Within vdW-DF-cx, CaInSb in Cmcm is found to have a density of 5.05 g/cm³, an energy above competing phases of 32 meV/atom and a states at Fermi level of 0.11 per eV per atom.
Co4ZnSi3 in R3 was studied in r²SCAN, where its density equals 7.29 g/cm³, its energy above competing phases equals 31 meV/atom, its cohesive energy equals 4.64 eV/atom and its states at Fermi level equals 0.21 per eV per atom.
Within r²SCAN, YZnPO in R-3m is found to have a density of 5.09 g/cm³, an energy above competing phases of -39 meV/atom and a cohesive energy of 5.04 eV/atom.
BaPd2InSn in P4/nmm was studied in r²SCAN, where its density equals 7.87 g/cm³, its energy above competing phases equals 6 meV/atom, its cohesive energy equals 3.90 eV/atom and its states at Fermi level equals 0.64 per eV per atom.
Within r²SCAN, Zn3MnCr8Se16 in R3m is found to have a density of 5.43 g/cm³, an energy above competing phases of 0 meV/atom and a cohesive energy of 3.59 eV/atom.
Within r2SCAN+U, CoAl3O6 in R3 is found to have a density of 4.60 g/cm³ and an energy above competing phases of 23 meV/atom.
Within HSE06+D3, CsPrZnTe3 in Cmcm is found to have a density of 5.63 g/cm³ and an energy above competing phases of 3 meV/atom. Measurements on it find a density of 5.379 g/cm³ (orthorhombic, 153 K, calculated from X-ray cell).
Sr3CaTi4O12 in Pm was studied in GGA-PBEsol, where its density equals 4.90 g/cm³ and its energy above competing phases equals 9 meV/atom.
Zr2Al3 in Fdd2 was studied in r²SCAN, where its density equals 4.70 g/cm³, its energy above competing phases equals 8 meV/atom, its cohesive energy equals 5.00 eV/atom and its states at Fermi level equals 0.49 per eV per atom. Experimentally, Zr2Al3 (Fdd2) has a density of 4.7 g/cm³ (X-ray density).
Within r²SCAN, Pr2SiP in Cmcm is found to have a density of 5.43 g/cm³, an energy above competing phases of 7 meV/atom and a states at Fermi level of 0.35 per eV per atom.
Fe6CoAl in P4/mmm was studied in r²SCAN, where its density equals 7.37 g/cm³, its energy above competing phases equals 23 meV/atom, its cohesive energy equals 4.68 eV/atom and its states at Fermi level equals 0.39 per eV per atom.
Ti3MoGa2 in P-3m1 was studied in r²SCAN, where its density equals 6.75 g/cm³, its energy above competing phases equals -45 meV/atom, its cohesive energy equals 4.73 eV/atom and its states at Fermi level equals 0.44 per eV per atom.
Sr6Ca7H26 in C2/m was studied in r²SCAN, where its density equals 2.37 g/cm³, its energy above competing phases equals 130 meV/atom and its cohesive energy equals 2.74 eV/atom.
Within r²SCAN, PaO2 in Fm-3m is found to have a density of 10.87 g/cm³, an energy above competing phases of -100 meV/atom, a cohesive energy of 7.85 eV/atom and a states at Fermi level of 0.65 per eV per atom. As measured, it has a density of 10.45 g/cm³ (298 K).
K2NiF4-type barium orthoplumbate was studied in r2SCAN+rVV10, where its density equals 7.39 g/cm³, its energy above competing phases equals -21 meV/atom and its cohesive energy equals 5.00 eV/atom. As measured, it has a density of 7.34 g/cm³ (tetragonal).
Within r²SCAN, MnNiSi2 in P21 is found to have a density of 6.26 g/cm³, an energy above competing phases of 29 meV/atom, a cohesive energy of 4.69 eV/atom and a states at Fermi level of 0.18 per eV per atom.
Within revTPSS, C14 MgIr2 is found to have a density of 14.11 g/cm³ and a states at Fermi level of 0.75 per eV per atom.
Li2Mn3F8 in P-1 was studied in r2SCAN+U, where its density equals 3.62 g/cm³ and its energy above competing phases equals 22 meV/atom.
Within r²SCAN, NaPtPb2 in Cmcm is found to have a density of 10.54 g/cm³, an energy above competing phases of -43 meV/atom, a cohesive energy of 3.44 eV/atom and a states at Fermi level of 0.34 per eV per atom.
Within r²SCAN, NpO2 in Fm-3m is found to have a density of 11.17 g/cm³, an energy above competing phases of -146 meV/atom and a cohesive energy of 7.04 eV/atom. Measurements on it find a density of 11.14 g/cm³ (fluorite).
Ti2Cu2Be15 in R-3m was studied in r²SCAN, where its density equals 3.41 g/cm³, its energy above competing phases equals 9 meV/atom, its cohesive energy equals 4.11 eV/atom and its states at Fermi level equals 0.25 per eV per atom.
LaNi2P2 in I4/mmm was studied in GGA-PBEsol, where its density equals 7.08 g/cm³ and its states at Fermi level equals 0.38 per eV per atom.
Sb2TeSe2 in R3m was studied in r2SCAN+rVV10, where its density equals 6.05 g/cm³, its energy above competing phases equals 9 meV/atom and its cohesive energy equals 2.93 eV/atom.
SrLaAu3 in Cmcm was studied in r²SCAN, where its density equals 10.10 g/cm³, its energy above competing phases equals 13 meV/atom, its cohesive energy equals 4.05 eV/atom and its states at Fermi level equals 0.49 per eV per atom.